Computed values

Compound & Space group & System & Functional & Remark & Result \\
\hline
single Bi atom adsorbed at an A-type, square-microfaceted step of Al(111) & - & - & RPBE & - & step attachment energy at the ascending step edge, relative to the terrace (negative if bound to the step) -0.266 eV \\
reaction Ir(MeCp)(cod)* → Ir(cod)* + (MeCp)* on Ir(211) precovered with 7.7 NH per nm² & - & 1.82 nm² cell, cod: 1,5-cyclooctadiene & harmonic transition-state theory on r2SCAN+rVV10//rev-vdW-DF2 & the same calculation in rev-vdW-DF2 missed its lab check on clean surfaces' barriers; any barrier to entering the layer is left out; may be too fast, as any rise to the separated fragments isn't counted & base-10 logarithm of the reaction probability per incident gas molecule at 300 °C, if not blocked by the layer -0.1 \\
a-In-Zn-O (cation ratio In:Zn = 2:1) & - & In atom (bonded to 5 O; 2.48 Å from the defect) at an O vacancy (charge +2; the missing O was bonded to 4 In; nearest metals In at 2.4 Å, In at 2.5 Å, In at 2.5 Å, In at 2.7 Å and Zn at 3.5 Å) & r2SCAN & such values missed their lab check, which had only other elements; a learned potential made the glass; the sign means little, as η is near 1 & quadrupole coupling constant C_Q of ¹¹⁵In -234 MHz; asymmetry parameter of the nuclear quadrupole interaction 0.96 \\
tetragonal TiSrO₃ & - & chromium-for-titanium substitution (CrTi), net spin 0 μB at charge +2 and 1 μB at charge +1 & HISS & the same atoms are lower as another defect; depends on the cell's size; may include a distortion of the host itself; such values missed their lab check & 0 K emission peak width (FWHM) for capture of a CBM electron by the +2 charge state 0.58 eV \\
4H-SiC & - & boron-scandium pair (BC–ScSi), 4H polytype, charge -1, spin 1/2, on the hexagonal site of C and the quasi-cubic site of Si, about Cs symmetry, nucleus: Si with 3 C at 1.88 to 1.89 Å and 1 B at 1.91 Å, 1.91 Å from the atom with the most spin & r2SCAN on HSE06 geometries & the isotropic part lacks core polarization & ²⁹Si isotropic hyperfine coupling constant 30.1 MHz; silicon-29 dipolar hyperfine coupling constant (A∥ − A_iso)/2 -2.50 MHz \\
aqueous conversion of [MoO2(C2HO4)2(H2O)] (distorted octahedral, singlet, ligand bound by 3 carboxyl O, protonated at carboxyl O ×2) to [MoO2(C2HO4)2] (octahedral, singlet, ligand bound by 4 carboxyl O, protonated at carboxyl O ×2) & - & balanced by liquid water; ligand, in any protonation state: oxalate & ωB97M-V/SMD//B3LYP-D4 with no outer waters & not checked against measurements & ΔG° at 25 °C -11.4 kJ/mol \\
the aqueous cleavage of the Si-Ge bond of SiH2(GeH3)-GeH3 (a cluster model of SiGe) by OH⁻ & - & no further explicit waters, etchant at 1 mol/L, associative path & LC-ωPBE-D3(BJ)/SMD//B3LYP-D4 & this method missed its lab check; with so few waters the separated reactants lie too high, so the etchant seems too reactive & free energy of the pre-reaction complex with respect to the isolated reactants at 25 °C 17.2 kJ/mol; free energy of the Si–O bond-forming transition state TS1 relative to the isolated reactants at 25 °C 33.3 kJ/mol; ΔG(INT1, adduct) at 25 °C relative to separated reactants -0.8 kJ/mol; free energy of the second transition state (Si–Ge bond breaking) relative to the isolated reactants at 25 °C 5.7 kJ/mol; relative Gibbs energy ΔG of INT2 (bond cleaved, incoming group bound to the central atom, 25 °C, separated reactants as zero) -28.2 kJ/mol; ΔG(TS3, H transfer) vs. separated reactants at 25 °C -10.7 kJ/mol \\
α-cristobalite SiO₂(101) with surface Si-H at 4.9 per square nanometre & - & O atom (bonded to O and Si of the surface) of adsorbed atomic O, coverage 0.61 per nm² & r2SCAN ΔSCF on r2SCAN+rVV10 geometries & not checked against measurements; at best metastable, as a reacted form is lower; a bond of the surface opens & O 1s CLS in the initial-state approximation, relative to O bonded to 2 H in an isolated H₂O molecule 1.85 eV \\
amorphous HfO2 with 6.7 OH per nm², then modified (added HF: 0.8 per nm²) & - & recoil ejection of F from the surface, kick along the outward normal to the F atom, which has 1 F-Hf bond to the surface and lies 0.48 Å below the highest atom, 1.19 nm² cell at 0 K & r2SCAN molecular dynamics & not checked against measurements; the fragment may still share charge with the slab where its flight was stopped; a learned potential made the glass & threshold energy for recoil ejection 8.50 eV; threshold recoil energy normalized to the frozen-atom removal energy 1.16 \\
gas-phase conversion of GeCl₄ to GeCl₃NHC(CH₃)₃ via protonolysis by (CH₃)₃CNH₂ with release of HCl & - & - & PBE0-D3(BJ)//ωB97X-D3(BJ) & - & ΔH of reaction at 298 K 31.2 kJ/mol \\
gas-phase reaction of AlH(CH₃)₂ with (CH₃)₃CNH₂ giving AlH((CH₃)₃CNH)(CH₃) and CH₄ & - & - & ωB97M-V//ωB97X-D3(BJ) & - & Eckart tunnelling factor κ at 100 °C for the highest TS 3.4; Eckart tunnelling factor κ at 200 °C for the highest TS 2.2; Eckart tunnelling factor κ at 300 °C for the highest TS 1.7; Eckart tunnelling factor κ at 400 °C for the highest TS 1.5 \\
aluminum substituted for silicon at the coincidence interface between silicon-terminated CoSi₂(111) and nitrogen-terminated WC-structured TaN(0001) & - & substituting for Si 0.6 Å from the interface plane, one solute atom per 0.86 nm², matched at 7:12 surface cells, rotated by 10.9°, TaN strained by -2.2% and -2.2% & r2SCAN & not checked against measurements; an idealized interface, with no sites tried inside the TaN; a lower structure may exist; the clean interface may be only metastable & energy of the segregated solute minus that of the solute on a substitutional site in bulk CoSi₂ -0.87 eV \\
metathesis reaction ReF₆ + AlH(CH₃)₂ → ReHF₅ + Al(CH₃)₂F in the gas phase & - & - & PBE0-D3(BJ)//ωB97X-D3(BJ) & not checked against measurements; strong spin-orbit coupling is left out & relative enthalpy of the transition state at 298 K, doublet path, step 1/2, versus separated reactants -10.5 kJ/mol \\
bare CoSi₂(111) slab whose topmost trilayer is Si–Co–Si & - & N atom (bonded to 2 C and Al, and to Si of the surface; one of 2 alike) of intact adsorbed Al(NMe2)3, coverage 0.91 per nm² & r2SCAN+rVV10 & - & shortest N-C bond distance 1.48 Å; longest N-C bond distance 1.49 Å; d_N-Al 2.01 Å; d(N–Si_surf) 1.91 Å; vertical distance above the highest heavy atom of the adsorbate-free surface 2.0 Å \\
Al₃Ni₂ & P-3m1 & lithium diffusion via vacancies, on Ni's site, paired with a vacancy of Ni, rich limits set by the pure elements or spontaneous vacancies, ignoring other compounds & r2SCAN & this method missed its lab check; the whole cell distorts, so it may depend on the cell's size; diffusion in real samples may be far faster & Q with thermal equilibrium vacancies (Ni-rich limit) 4.71 eV; Q with thermal equilibrium vacancies (Al-rich limit) 3.11 eV \\
rhombohedral AlLaO₃ & - & fluorine-nitrogen pair (FO–NO), in its lowest form at each charge & HSE06 & rough, as the host's stress is far from linear; not checked against measurements & formation energy change ΔE_form of the defect in charge state 0 for a -1.5% hydrostatic change in cell volume 61 meV; formation energy change ΔE_form of the defect in charge state 0 for a +1.5% hydrostatic change in cell volume -62 meV; change in defect formation energy at +2% biaxial strain in the (001) plane for charge state 0 -123 meV; formation energy at -1% strain under [100] uniaxial stress relative to the unstrained crystal, charge state 0, energetically most favourable orientation -37 meV; formation energy at +1% strain under [100] uniaxial stress relative to the unstrained crystal, charge state 0, energetically most favourable orientation -30 meV \\